Relaxed structures from a DFT study of As on Al's site at the As core of the 90° Shockley partial in AlAs (F-43m)

They can include metastable forms and reference structures, such as a clean host or a free molecule. Learned potentials proposed many of the starting structures, and made any amorphous part.

The defect in the dipole's cell (Al287As289, charge +1, net moment 1 μB), relaxed in r2SCAN:
576
Lattice="19.6482 -19.728 0.0167 22.0094 19.728 -0.0284 0 0 16.0645" pbc="T T T"
Al 22.739 -16.02 0.011
As 15.691 -13.556 0.01
Al 18.016 -12.732 0.01
As 17.982 -10.269 0.007
As 11.007 -10.245 0.022
Al 20.304 -9.452 0.005
As 20.337 -6.991 0.005
As 27.23 -7.001 0.002
Al 22.655 -6.169 0.002
Al 29.538 -6.216 0.022
Al 8.612 -6.132 0.017
As 36.28 -3.799 -0.005
As 8.52 -3.672 0.017
As 22.774 -3.708 0
As 29.604 -3.748 0.017
Al 3.817 -2.867 0.009
Al 18.208 -2.872 0.001
As 18.564 -0.428 -0.004
Al 1.111 0.419 0.009
Al 7.934 0.418 0.047
As 35.498 2.832 0.008
As 21.178 2.874 -0.006
Al 23.507 3.712 -0.009
Al 37.821 3.71 -0.014
Al 16.68 3.756 -0.004
As 16.749 6.197 0.005
As 23.633 6.17 -0.004
As 30.691 6.225 0.028
Al 19.049 7.001 -0.002
Al 25.964 6.986 0.001
Al 33.042 7 0.001
As 12.156 9.425 -0.01
As 19.066 9.452 0.005
As 25.999 9.451 -0.001
Al 14.458 10.219 0.028
Al 21.367 10.281 -0.005
Al 28.325 10.277 0.011
As 21.325 12.741 -0.008
As 28.3 12.744 -0.006
Al 16.722 13.481 -0.002
Al 23.632 13.566 -0.012
As 23.515 16.026 -0.024
Al 18.888 16.827 -0.022
As 3.453 -0.417 0.063
As 30.653 3.626 0.115
As 14.431 12.665 0.075
Al 31.921 -3.023 0.23
Al 13.985 0.622 0.226
As 32.483 -0.615 0.741
Al 11.625 0.616 1.397
As 34.783 -0.616 1.75
As 12.253 -3.583 1.865
As 28.85 -0.47 1.935
Al 24.35 0.422 1.94
As 10.966 2.941 1.924
As 16.992 -16.843 2.015
Al 19.303 -16.013 2.017
As 19.182 -13.556 2.015
As 26.068 -13.523 1.992
Al 14.496 -12.756 2.022
Al 21.491 -12.734 2.013
As 14.484 -10.275 2.015
As 21.455 -10.276 2.011
As 28.339 -10.275 1.997
Al 30.653 -9.522 2.009
Al 9.831 -9.403 2.035
Al 16.82 -9.447 2.018
Al 23.761 -9.448 2.011
As 30.643 -7.088 2.016
As 16.857 -6.977 2.021
As 23.79 -6.992 2.009
As 9.841 -6.911 2.023
Al 19.195 -6.163 2.015
Al 26.099 -6.186 2.007
Al 12.191 -6.07 1.957
As 5.032 -3.673 2.025
As 19.324 -3.7 2.02
As 26.194 -3.725 2
Al 35.151 -3.049 2.019
Al 21.663 -2.865 2.006
Al 28.5 -2.93 2.015
Al 14.691 -2.829 1.987
As 22.001 -0.415 1.989
Al 17.521 0.418 2.026
Al 39.331 0.433 1.97
As 4.231 2.87 1.999
As 17.754 2.873 2.006
As 24.647 2.873 2.005
Al 34.263 3.597 2.033
Al 20.06 3.707 2.007
Al 27.006 3.67 2.006
Al 6.489 3.76 1.962
Al 13.232 3.805 1.978
As 27.14 6.141 2.003
As 34.168 6.089 2.007
As 13.295 6.236 2.006
As 20.175 6.164 2.007
Al 8.714 7.015 1.958
Al 15.605 6.99 2.014
Al 22.486 6.998 2.006
As 15.613 9.432 2.031
As 29.515 9.449 2.021
As 22.521 9.46 2.005
Al 17.909 10.253 2.014
Al 24.838 10.287 2.006
As 17.869 12.706 2.016
As 24.811 12.752 2
Al 20.159 13.547 2.002
Al 27.131 13.589 2.004
As 20.041 16.006 1.988
Al 22.329 16.848 1.983
As 22.003 19.304 1.983
Al 32.934 -6.307 2.124
Al 7.356 -2.803 2.058
As 15.231 -0.422 2.064
Al 4.643 0.427 2.052
Al 29.481 6.963 2.06
As 7.027 -0.352 2.175
As 32.89 -3.87 2.269
As 31.893 2.734 2.278
Al 31.09 0.394 2.486
As 11.794 -0.399 3.707
Al 11.189 -2.779 3.934
As 38.123 -0.423 3.919
Al 27.7 0.414 3.893
Al 35.745 0.42 3.888
As 20.452 -16.852 4.024
Al 22.749 -16.02 4.025
As 15.691 -13.563 4.025
As 22.634 -13.566 4.021
Al 18.016 -12.736 4.023
Al 24.93 -12.739 4.015
As 10.994 -10.277 4.035
As 17.986 -10.275 4.021
As 24.887 -10.29 4.016
Al 20.307 -9.454 4.019
Al 27.189 -9.495 4.009
Al 13.32 -9.405 4.015
As 27.185 -7.056 4.016
As 20.345 -6.993 4.018
As 13.338 -6.914 3.996
Al 29.5 -6.34 4.024
Al 22.661 -6.163 4.015
Al 15.698 -6.127 4.026
Al 8.683 -6.02 4.035
As 29.487 -3.921 4.008
As 36.286 -3.772 4.049
As 15.796 -3.657 4.036
As 22.785 -3.703 4.01
As 8.711 -3.501 4.037
Al 3.796 -2.876 4.024
Al 18.18 -2.858 4.023
Al 25.103 -2.88 4.004
As 3.457 -0.422 4.019
As 25.396 -0.424 3.975
Al 1.133 0.424 4
Al 20.9 0.421 4.025
As 28.212 2.839 4.019
As 14.32 2.872 3.968
As 21.183 2.874 4.017
As 35.491 2.863 4.025
As 7.57 3.014 3.996
Al 16.62 3.695 4.008
Al 23.509 3.71 4.013
Al 37.825 3.704 3.996
Al 9.865 3.798 3.954
As 9.859 6.237 3.961
As 16.721 6.15 4.02
As 23.645 6.174 4.009
Al 12.156 7.023 4.008
Al 19.026 6.974 4.014
Al 25.978 6.997 4.008
Al 32.998 6.96 4.019
As 19.054 9.43 4.017
As 12.15 9.456 4.017
As 26.022 9.471 4.01
Al 14.465 10.209 4.046
Al 21.356 10.269 4.013
Al 28.352 10.318 4.021
As 21.317 12.729 4.009
As 28.359 12.806 4.008
Al 16.723 13.498 4.032
Al 23.623 13.557 4.005
As 23.501 16.015 3.993
Al 18.883 16.85 3.986
As 18.553 -0.413 4.072
Al 14.087 0.408 4.051
As 30.654 6.106 4.079
As 14.449 12.644 4.091
Al 30.627 3.626 4.169
Al 31.698 -3.05 4.275
Al 8.034 0.619 4.251
As 31.179 -0.633 4.814
Al 10.378 0.615 5.405
As 28.865 -0.623 5.781
As 34.806 -0.48 5.926
Al 39.308 0.421 5.937
As 10.975 2.945 5.94
As 16.977 -16.853 6.033
Al 19.294 -16.023 6.033
As 19.173 -13.564 6.033
As 26.067 -13.522 6.036
Al 14.52 -12.723 6.031
Al 21.485 -12.742 6.031
As 14.495 -10.253 6.02
As 21.447 -10.284 6.029
As 28.34 -10.274 6.019
Al 23.753 -9.458 6.022
Al 30.649 -9.501 6.044
Al 9.829 -9.41 6.042
Al 16.83 -9.44 6.027
As 16.869 -6.977 6.021
As 23.775 -7.005 6.025
As 9.841 -6.916 6.039
Al 19.204 -6.162 6.024
Al 26.084 -6.216 6.026
Al 12.188 -6.072 6.024
As 26.153 -3.764 6.023
As 5.011 -3.701 6.024
As 19.336 -3.703 6.02
As 12.246 -3.581 6.024
Al 28.462 -3.043 6.006
Al 21.675 -2.866 6.02
Al 35.126 -2.945 6.038
Al 7.326 -2.824 6.029
As 22.024 -0.418 6.024
Al 24.347 0.439 6.001
As 4.226 2.879 6.022
As 17.731 2.866 6.021
As 24.673 2.887 6.015
Al 13.261 3.74 5.978
Al 20.047 3.697 6.02
Al 27.031 3.7 6.01
Al 6.493 3.76 6.031
As 13.289 6.187 6.002
As 20.169 6.158 6.021
As 27.132 6.164 6.023
As 34.202 6.16 6.026
Al 8.717 7.012 5.982
Al 15.594 6.977 6.029
Al 22.483 6.991 6.016
As 22.518 9.452 6.019
As 29.511 9.46 6.034
Al 17.909 10.239 6.026
Al 24.836 10.275 6.017
As 17.877 12.689 6.028
As 24.802 12.738 6.011
Al 20.16 13.553 6.014
Al 27.121 13.569 6.01
As 20.04 16.016 5.997
Al 22.33 16.855 5.999
As 22.012 19.314 5.973
As 30.642 -7.063 6.053
Al 32.944 -6.301 6.112
Al 14.658 -2.806 6.064
As 6.783 -0.415 6.104
Al 4.496 0.423 6.057
Al 17.375 0.421 6.072
Al 34.282 3.696 6.053
Al 29.474 6.981 6.062
As 15.609 9.422 6.052
As 32.91 -3.861 6.201
As 14.986 -0.357 6.185
As 31.947 2.834 6.19
Al 32.592 0.453 6.492
As 10.227 -0.414 7.709
Al 10.841 -2.805 7.942
Al 27.935 0.419 7.916
Al 35.964 0.397 7.887
As 20.449 -16.854 8.04
Al 22.743 -16.02 8.044
As 15.686 -13.558 8.042
As 22.639 -13.56 8.038
Al 18.013 -12.733 8.042
Al 24.926 -12.698 8.031
As 17.981 -10.269 8.039
As 24.901 -10.25 8.032
Al 27.211 -9.454 8.026
Al 13.327 -9.432 8.033
Al 20.305 -9.449 8.037
As 13.367 -6.957 8.01
As 20.341 -6.987 8.037
As 27.23 -7.001 8.035
Al 15.718 -6.153 8.033
Al 22.661 -6.16 8.035
Al 8.611 -6.133 8.049
As 36.278 -3.797 8.026
As 8.52 -3.673 8.05
As 15.847 -3.694 8.029
As 22.79 -3.696 8.032
Al 3.817 -2.866 8.041
Al 18.209 -2.873 8.033
Al 25.113 -2.865 8.025
As 18.569 -0.429 8.027
As 25.551 -0.417 7.953
As 38.269 -0.435 7.975
Al 1.113 0.418 8.04
Al 20.892 0.424 8.014
As 35.48 2.832 8.044
As 7.629 2.884 8.013
As 21.189 2.875 8.025
As 28.239 2.86 8.002
As 14.382 3.019 8.017
Al 23.521 3.713 8.021
Al 37.807 3.709 8.019
Al 9.879 3.777 7.955
Al 16.674 3.759 8.028
As 9.855 6.215 7.984
As 16.748 6.198 8.037
As 23.634 6.172 8.028
Al 12.161 6.988 8.012
Al 19.047 7.004 8.03
Al 25.964 6.987 8.032
Al 32.991 6.97 8.036
As 12.156 9.425 8.022
As 19.065 9.454 8.037
As 26 9.451 8.03
Al 21.366 10.284 8.027
Al 28.326 10.277 8.042
As 21.324 12.743 8.024
As 28.3 12.743 8.026
Al 16.721 13.483 8.03
Al 23.632 13.566 8.02
As 23.516 16.026 8.007
Al 18.885 16.829 8.01
As 10.991 -10.269 8.054
Al 29.539 -6.216 8.055
As 29.604 -3.748 8.051
As 3.455 -0.417 8.094
Al 7.932 0.418 8.082
Al 30.633 3.633 8.14
As 30.652 6.116 8.069
Al 14.458 10.218 8.061
As 14.431 12.664 8.108
Al 31.921 -3.02 8.266
Al 13.982 0.622 8.261
As 32.477 -0.61 8.783
Al 11.626 0.616 9.427
As 34.781 -0.617 9.784
As 12.254 -3.585 9.896
As 16.995 -16.844 10.039
Al 19.306 -16.012 10.046
As 19.182 -13.556 10.046
As 26.068 -13.523 10.024
Al 21.492 -12.734 10.044
As 14.479 -10.279 10.046
As 21.456 -10.275 10.042
As 28.339 -10.275 10.03
Al 30.653 -9.522 10.042
Al 16.816 -9.449 10.049
Al 23.761 -9.447 10.043
As 30.644 -7.089 10.048
As 23.79 -6.991 10.041
Al 19.195 -6.162 10.047
Al 26.099 -6.185 10.039
Al 12.191 -6.072 9.987
As 26.195 -3.722 10.034
Al 21.668 -2.862 10.036
Al 14.692 -2.829 10.018
As 28.847 -0.474 9.976
As 22.013 -0.411 10.017
Al 24.365 0.428 9.967
Al 39.332 0.432 9.998
As 4.233 2.87 10.032
As 10.965 2.94 9.957
As 17.75 2.873 10.034
As 24.686 2.878 10.021
Al 20.054 3.708 10.03
Al 27.055 3.68 10.031
Al 6.49 3.761 9.996
Al 13.23 3.805 10.01
As 27.139 6.15 10.038
As 34.154 6.083 10.034
As 13.295 6.236 10.038
As 20.174 6.165 10.037
Al 8.714 7.015 9.991
Al 15.604 6.991 10.046
Al 22.485 7.001 10.036
As 22.52 9.463 10.036
Al 17.909 10.253 10.046
Al 24.838 10.288 10.037
As 17.869 12.707 10.048
As 24.81 12.753 10.031
Al 20.159 13.547 10.033
Al 27.13 13.591 10.035
As 20.042 16.006 10.018
Al 22.329 16.848 10.014
As 22.004 19.304 10.013
Al 14.485 -12.761 10.051
Al 9.828 -9.404 10.065
As 16.857 -6.979 10.053
As 9.841 -6.911 10.055
As 5.031 -3.672 10.057
As 19.328 -3.699 10.051
Al 35.15 -3.05 10.052
Al 28.501 -2.934 10.05
Al 7.356 -2.803 10.09
As 15.234 -0.423 10.094
Al 4.644 0.426 10.085
Al 17.523 0.417 10.055
Al 34.202 3.587 10.055
Al 29.483 6.964 10.076
As 15.613 9.432 10.064
As 29.514 9.449 10.051
Al 32.934 -6.308 10.158
As 7.026 -0.351 10.209
As 31.764 2.782 10.195
As 32.89 -3.87 10.303
Al 31.076 0.412 10.518
As 11.796 -0.399 11.735
As 38.127 -0.425 11.949
Al 27.695 0.415 11.932
Al 35.75 0.416 11.917
Al 24.93 -12.739 12.047
As 24.887 -10.289 12.048
Al 27.19 -9.494 12.041
Al 13.321 -9.404 12.047
As 27.186 -7.055 12.047
As 20.345 -6.993 12.049
As 13.338 -6.913 12.027
Al 22.661 -6.163 12.047
As 29.489 -3.921 12.042
As 22.784 -3.704 12.043
Al 25.102 -2.88 12.039
Al 11.19 -2.778 11.964
As 25.392 -0.423 12.01
Al 1.133 0.424 12.031
As 14.32 2.872 11.999
As 21.179 2.874 12.033
As 35.485 2.86 12.027
As 7.569 3.014 12.03
Al 16.62 3.694 12.038
Al 23.503 3.711 12.017
Al 37.822 3.704 12.011
Al 9.864 3.796 11.988
As 9.859 6.236 11.994
As 23.643 6.175 12.037
Al 12.156 7.022 12.041
Al 19.026 6.974 12.045
Al 25.975 7.001 12.042
Al 32.999 6.964 12.048
As 19.054 9.43 12.049
As 12.151 9.456 12.05
As 26.021 9.473 12.041
Al 21.356 10.269 12.045
Al 28.35 10.322 12.048
As 21.317 12.729 12.041
As 28.358 12.809 12.038
Al 23.623 13.557 12.037
As 23.501 16.015 12.025
Al 18.885 16.849 12.017
As 20.451 -16.852 12.054
Al 22.749 -16.02 12.057
As 15.691 -13.563 12.051
As 22.634 -13.566 12.053
Al 18.016 -12.737 12.052
As 10.994 -10.274 12.066
As 17.986 -10.275 12.051
Al 20.307 -9.454 12.05
Al 29.501 -6.34 12.056
Al 15.698 -6.126 12.057
Al 8.683 -6.018 12.065
As 36.288 -3.775 12.079
As 15.797 -3.657 12.066
As 8.711 -3.5 12.069
Al 3.795 -2.876 12.056
Al 18.18 -2.858 12.053
As 3.457 -0.422 12.051
As 18.553 -0.413 12.101
Al 14.088 0.407 12.079
Al 20.9 0.421 12.05
As 28.2 2.841 12.068
As 16.721 6.15 12.052
As 30.652 6.116 12.108
Al 14.466 10.208 12.079
As 14.45 12.643 12.123
Al 16.724 13.496 12.064
Al 30.606 3.639 12.176
Al 31.699 -3.043 12.306
Al 8.036 0.619 12.287
As 31.176 -0.622 12.849
Al 10.376 0.614 13.43
As 28.859 -0.622 13.816
Al 28.46 -3.042 14.037
As 34.82 -0.486 13.956
Al 24.33 0.434 14.032
Al 39.31 0.421 13.968
As 10.977 2.943 13.972
As 24.621 2.884 14.029
Al 13.263 3.74 14.01
Al 20.05 3.696 14.045
Al 26.963 3.696 14.029
As 13.29 6.186 14.034
Al 8.717 7.012 14.014
Al 22.483 6.988 14.047
Al 24.835 10.276 14.05
As 24.802 12.738 14.043
Al 20.16 13.551 14.047
Al 27.121 13.569 14.042
As 20.041 16.015 14.029
Al 22.33 16.855 14.031
As 22.013 19.314 14.004
As 16.972 -16.852 14.055
Al 19.29 -16.023 14.061
As 19.172 -13.564 14.064
As 26.067 -13.522 14.069
Al 14.534 -12.714 14.06
Al 21.484 -12.743 14.062
As 21.447 -10.284 14.061
As 28.34 -10.274 14.051
As 14.501 -10.245 14.051
Al 23.752 -9.459 14.054
Al 30.649 -9.501 14.076
Al 9.832 -9.405 14.073
Al 16.834 -9.437 14.058
As 30.642 -7.064 14.086
As 16.87 -6.974 14.053
As 23.774 -7.006 14.057
As 9.841 -6.913 14.07
Al 32.944 -6.3 14.143
Al 19.204 -6.161 14.056
Al 26.084 -6.217 14.057
Al 12.189 -6.069 14.055
As 26.151 -3.767 14.056
As 5.01 -3.702 14.056
As 19.332 -3.703 14.051
As 12.246 -3.579 14.056
Al 35.131 -2.95 14.07
Al 21.669 -2.869 14.051
Al 7.325 -2.823 14.061
Al 14.659 -2.805 14.095
As 6.779 -0.415 14.137
As 22.011 -0.421 14.054
Al 4.494 0.422 14.09
Al 17.376 0.421 14.102
As 32.029 2.833 14.13
As 4.224 2.878 14.055
As 17.733 2.866 14.05
Al 34.337 3.714 14.07
Al 6.491 3.76 14.063
As 20.17 6.157 14.052
As 27.127 6.161 14.056
As 34.22 6.173 14.05
Al 15.594 6.975 14.061
Al 29.464 6.993 14.075
As 15.61 9.421 14.084
As 22.518 9.451 14.051
As 29.508 9.471 14.064
Al 17.91 10.238 14.059
As 17.878 12.688 14.06
As 32.912 -3.86 14.229
As 14.987 -0.356 14.214
Al 32.609 0.446 14.522
As 10.232 -0.412 15.739
Al 27.875 0.393 15.949
Al 35.973 0.394 15.919
As 13.373 -6.945 16.043
Al 10.842 -2.803 15.974
As 25.509 -0.448 15.988
As 38.276 -0.435 16.007
Al 20.886 0.424 16.048
As 28.043 2.807 16.02
As 7.629 2.884 16.045
As 14.386 3.019 16.049
Al 9.88 3.777 15.985
As 9.855 6.215 16.016
Al 12.161 6.988 16.044
As 20.443 -16.854 16.072
As 22.637 -13.56 16.071
Al 24.924 -12.699 16.064
As 24.9 -10.251 16.064
Al 27.21 -9.455 16.058
Al 13.34 -9.416 16.065
Al 15.722 -6.147 16.065
As 15.847 -3.689 16.062
Al 25.093 -2.885 16.058
